| crystal | symmetry | system | theory | remark | IP [eV] |
|---|---|---|---|---|---|
| (100)-oriented Pd2Ga2O7 surface | P2/m, #10 | - | DFT-r2SCAN | - | 7.09 |
| (102)-oriented NaAlAs4 surface | Pnma, #62 | - | r²SCAN+rVV10 | - | 4.28 |
| rock-salt YN | Fm-3m | (100) surface | DFT-r2SCAN | - | 3.33 |
| aluminum trichloride (AlCl3) | Fddd, #70 | (011) surface | DFT-r2SCAN | - | 8.65 |
| CsZr2Ti3NbO13 | P-1 | (100) surface | DFT-r2SCAN | - | 6.17 |
| lead(IV) sulfide (PbS2) | P-3m1, #164 | (0001) surface | r²SCAN+rVV10 | - | 6.86 |
| (01-12)-oriented CsLaCd2Te2S2 surface | R-3m, #166 | - | r²SCAN+rVV10 | - | 4.79 |
| Sn3As4 | P-43m | (100) surface | DFT-r2SCAN | - | 5.04 |
| (010)-oriented PtGeS surface | Pca21, #29 | - | r²SCAN+rVV10 | - | 5.87 |
| silver niobium oxide (AgNbO3) | Pmc21, #26 | (210) surface | DFT-r2SCAN | - | 6.51 |
| (0001)-oriented TbBiO3 surface | R-3, #148 | - | DFT-r2SCAN | 4f levels left out | 4.07 |
| (110)-oriented Tl2Ca2O5 surface | C2/m, #12 | - | DFT-r2SCAN | - | 4.31 |